Simulation summary

Compound; System; Method; Remark; Result
t-ZrO2 (101) slab in vacuum (P42/nmc, 6 cation layers); indexed on a 3.6 × 3.6 × 5.2 Å cell, bare, doped with 2 Lu for Zr and 1 O vacancy per 45 Å² cell, dopants in the second cation layer; LDA on r²SCAN+rVV10 geometries; not checked against measurements; "Lu incorporation energy from bixbyite Lu2O3 with monoclinic ZrO2 formed -0.439 eV per Lu; doping-induced shift of the dopant-side vacuum level relative to the far-side vacuum level -0.89 eV"
m-Hf0.5Zr0.5O2 (-111) slab in vacuum (P21/c, 6 cation layers); Hf and Zr in alternate planes, bare, doped with 2 Lu for Hf and 1 O vacancy per 44 Å² cell, dopants in the second cation layer; r²SCAN on r²SCAN+rVV10 geometries; "not checked against measurements; includes a move of the O vacancy to the surface"; "Lu incorporation energy from bixbyite Lu2O3 with monoclinic HfO2 formed 0.214 eV per Lu; doping-induced shift of the dopant-side vacuum level relative to the far-side vacuum level -0.75 eV"
m-HfO2 (001) slab in vacuum (P21/c, 6 cation layers); 2×1 cell, bare, doped with 2 Lu for Hf and 1 O vacancy per 53 Å² cell, dopants in the middle layers; one-shot HSE06 on r²SCAN+rVV10 orbitals and geometries; not checked against measurements; Lu incorporation energy from bixbyite Lu2O3 with monoclinic HfO2 formed 0.770 eV per Lu